Computed values

Within r²SCAN, silver subfluoride (Ag<sub>2</sub>F) is found to have a formation energy of -0.85 eV per atom. As measured, Ag2F (P-3m1) has a formation enthalpy of -211 kJ/mol, or -0.729 eV/atom (298.15 K).

rhombohedral KSb(PO<sub>4</sub>)<sub>2</sub> in R-3, rhombohedral was studied in r2SCAN+rVV10, where its formation energy equals -2.22 eV per atom.

Mg6Hg3Ga2 in Ibam was studied in r²SCAN, where its formation energy equals -0.15 eV per atom.

Within r²SCAN, Pa3Mo in Fm-3m is found to have a formation energy of 0.28 eV per atom.

Within r²SCAN, orthorhombic LiCaTl intermetallic in Pnma, orthorhombic is found to have a formation energy of -0.36 eV per atom.

MgTi2CN2 in P-3m1 was studied in r²SCAN, where its formation energy equals -1.34 eV per atom.

cubic ruthenium tantalum germanide Ru<sub>2</sub>TaGe in Fm-3m, cubic was studied in GGA-PBEsol, where its formation energy equals -0.31 eV per atom.

hexagonal Zr<sub>3</sub>Ti<sub>3</sub>PtBi<sub>2</sub> intermetallic in P-62m, hexagonal was studied in GGA-PBEsol, where its formation energy equals -0.51 eV per atom.

Within rev-vdW-DF2, tetragonal lanthanum bismuth selenide LaBiSe in P4/nmm, tetragonal is found to have a formation energy of -1.47 eV per atom.

tetragonal Tl<sub>2</sub>InTe<sub>2</sub>Se<sub>2</sub> in P-4m2, tetragonal was studied in r2SCAN+rVV10, where its formation energy equals -0.41 eV per atom.

Within PBE+D3, triclinic (NO<sub>2</sub>)NO<sub>2</sub>Cl<sub>2</sub>F<sub>4</sub> in P1, triclinic is found to have a formation energy of -0.52 eV per atom.

Within r2SCAN+rVV10, monoclinic NaAsS<sub>2</sub> in C2/c, monoclinic is found to have a formation energy of -0.70 eV per atom.